Computed values

Si-Si bond breaking in SiF-Si by HF<sub>2</sub>⁻/NH<sub>4</sub>⁺ in water, corner site, ten-atom Si cage with H termination, (111)-face cluster model, associative mechanism, 3 additional explicit waters, preformed etchant complex at 1 mol/L
functional: LC-ωPBE-D3(BJ)/SMD//B3LYP-D4
remark: this method missed its lab check; no saddle was found, so a constrained structure stands in for it
G(TS2) − G(separated reactants) for the Si–Si bond-breaking step at 25 °C: 108.0 kJ/mol

an NbOI2-type monolayer of NbOBr2, at +2% strain along the halogen-bridged axis with the other axis held, relaxed from a polar start
functional: LDA
remark: not checked against measurements; it has no polar well
energy of the valence band top measured from the vacuum level above: -5.792 eV
conduction band edge with respect to the vacuum level above the slab: -5.209 eV

Sb diffusion along the coincidence interface between Ru (0001) and the Ti-terminated (111) face of TiN, 16:13 lattice match, 13.9° rotation, strains of 0.3% and 0.3% in TiN
functional: GGA-PBEsol
remark: the same calculation in r2SCAN missed its lab check; an idealized interface
migration energy of the substitutional antimony–ruthenium vacancy complex along [2-1-10]: 2.53 eV
migration energy of the substitutional antimony–ruthenium vacancy complex along [01-10]: 2.53 eV

V2AlC (P63/mmc), Hf migration by the vacancy mechanism, on Al's site, paired with a vacancy of Al
functional: r²SCAN
remark: this method missed its lab check
activation energy of diffusion at a fixed vacancy concentration: 0.99 eV

c-CCCHCH(O)CH/Rh(100)
functional: rev-vdW-DF2
remark: this method missed its lab check
formation energy E<sub>f</sub> with respect to gaseous H<sub>2</sub>O, CH<sub>4</sub> and H<sub>2</sub>: 5.80 eV

N vacancy with added Cl near the Si<sub>3</sub>N<sub>4</sub>/Si(001) interface, at a depth of 0.1 Å in the Si from interface 1
functional: HSE
remark: one site in one model
net spin moment, q = +1: 1 Bohr magnetons
Cl–Si bond length, the shortest bond of the Cl atom, in charge state +1: 2.246 Å
IAO atomic charge of Cl for the defect in charge state +1: -0.15 e
Hirshfeld spin population of the most spin-polarized atom, Si, charge state +1: 0.42 Bohr magnetons

(110)-oriented aluminum with 13.3 × 10¹⁴ chlorine atoms/cm² added to its bare surface, recoil ejection of AlCl from the surface, kick along the outward normal to the group fragment of 1 Al and 1 Cl as a whole with ligands that it shared with its neighbours, which has 6 Al-Al and 1 Cl-Al bonds to the surface and whose Al lies 5.69 Å below the highest atom, 0.90 nm² cell at 0 K, one trajectory after a recoil of 6.039 eV, the departing fragment being the kicked atoms with any ligands that hung on them, less any that have broken away
functional: r2SCAN molecular dynamics
remark: may be off, as the trajectory didn't conserve energy well
fragment magnetic moment from atomic-sphere integration, t = 202.88 fs: 0.00 Bohr magnetons
fragment magnetic moment from atomic-sphere integration, t = 245.74 fs: 0.00 Bohr magnetons
fragment magnetic moment from atomic-sphere integration, t = 311.96 fs: 0.00 Bohr magnetons
fragment magnetic moment from atomic-sphere integration, t = 397.67 fs: 0.00 Bohr magnetons
fragment magnetic moment from atomic-sphere integration, t = 471.69 fs: 0.00 Bohr magnetons
fragment magnetic moment from atomic-sphere integration, t = 534.02 fs: 0.00 Bohr magnetons

amorphous ternary oxide containing indium and gallium in a mole ratio of 1 to 2, O atom (bonded to 3 Ga at 1.87 to 2.05 Å), defect-free, melt-quenched sample 5
functional: r2SCAN with semicore states
remark: such values missed their lab check; a learned potential made the glass
C_Q(¹⁷O): 4.72 MHz

monoclinic HfO2 (P21/c), Se on O's site, charge -1, spin 1/2, on the O site with 3 Hf at a mean 2.08 Å, about C1 symmetry, nucleus: Hf with 6 O at 2.13 to 2.25 Å and 1 Se at 2.47 Å, with the most spin
functional: HSE
remark: hardly checked against measurements for such a metal; the orbital term is left out, and may be large; the isotropic part lacks core polarization
isotropic hyperfine coupling constant of ¹⁷⁷Hf: -26.7 MHz
dipolar ¹⁷⁷Hf hyperfine coupling constant T (A∥ = a<sub>iso</sub> + 2T): -6.59 MHz

dissociation of adsorbed SiCl<sub>2</sub>N(CH<sub>3</sub>)<sub>2</sub> to adsorbed N(CH<sub>3</sub>)<sub>2</sub> and SiCl<sub>2</sub> on Si-terminated HfSi(210) (lattice constants b < c < a)
functional: harmonic transition-state theory on optB88-vdW//rev-vdW-DF2
remark: the same calculation in rev-vdW-DF2 missed its lab check on barriers
log10 of the forward rate constant in s⁻¹ at 200 °C: 6.4
log10 of the forward rate constant in s⁻¹ at 300 °C: 7.7
log10 of the forward rate constant in s⁻¹ at 400 °C: 8.6
log10 of the reverse rate constant in s⁻¹ at 300 °C, per site at unit coverages: 9.1

rock-salt TaC (Fm-3m), In migration by the vacancy mechanism, path: the lowest for long-range travel, on Ta's site, paired with a vacancy of Ta
functional: GGA-PBEsol
remark: a rival form or path lies close; not checked against measurements
ΔV<sub>m</sub> (> 0 if the migration barrier rises under compression): 7.1 Å³
rate of change of the diffusion barrier with equibiaxial tensile strain in the (001) plane, lowest value over orientations: -415 meV/%
strain derivative of the migration barrier for biaxial strain in the (001) plane (tensile positive), maximum over orientations: -170 meV/%
lowest (signed) strain coefficient of the migration energy among orientations, under uniaxial tension along [100]: -179 meV/%
(∂E<sub>m</sub>/∂ε)_max over orientations, uniaxial stress along [100], tension positive: 32 meV/%

Sb 5-atom cluster supported on TiN(111) with a complete NH layer occupying the next layer of N sites, minimum-energy configuration found, non-reacted with the surface
functional: RPBE
remark: the same calculation in r2SCAN+rVV10 missed its lab check; the intact adatom is only metastable; another search's cluster is lower in this method; an idealized termination
binding energy per atom relative to isolated adatoms (positive = bound): 1.86 eV
binding energy of one atom to the rest of the adsorbed cluster, relative to an isolated adatom (positive if bound): 1.33 eV

Ta(110) with a terrace F coverage of 0.8 nm⁻², etch step *TaF4 + *F → TaF5(g) (the Ta is an adatom, and takes F from the terrace), surface unit cell of 1.23 nm²
functional: r2SCAN+rVV10
remark: other bonds change too
ΔZPE of the barrier: -0.03 eV
ΔZPE for the step to the separated products: -0.02 eV

surface reaction SiH<sub>4</sub>_ad → SiH<sub>3</sub>_ad + H_ad on Si-terminated Mo<sub>3</sub>Si(110) in the presence of 17.7 coadsorbed F per nm², 1.35 nm² surface supercell
functional: harmonic transition-state theory on optB88-vdW//rev-vdW-DF2
remark: the same calculation in rev-vdW-DF2 missed its lab check on clean surfaces' barriers; the surface itself rearranges; it may split as it lands; the barrier may be too high, as the path starts above the reactants' lowest state; the layer rearranges into a higher form than its reference, and a lower one may exist
log10 of the forward rate constant in s⁻¹ at 200 °C: -14.3
log10 of the forward rate constant in s⁻¹ at 300 °C: -10.0
log10 of the forward rate constant in s⁻¹ at 400 °C: -7.1

anatase TiO2 (I41/amd), Cr migration by the interstitial mechanism, path: the lowest for long-range travel, charge +3
functional: r²SCAN
remark: a rival form or path lies close; the supercell may bias an open shell's anisotropy; not checked against measurements
biaxial strain sensitivity of the activation energy for migration, (001) plane, tension positive: 69 meV/%
lowest (signed) strain coefficient of the migration energy among orientations, under uniaxial tension along [100]: -39 meV/%
(∂E<sub>m</sub>/∂ε)_max over orientations, uniaxial stress along [100], tension positive: 95 meV/%

RhAl (Pm-3m), phosphorus interstitial migration
functional: r²SCAN
remark: not checked against measurements; the small cell strains the interstitial, raising its energy; the small cell strains the saddle, raising its energy
E<sub>m</sub> (3D diffusion, without ZPE): 0.59 eV
migration energy for three-dimensional diffusion including zero-point energy: 0.57 eV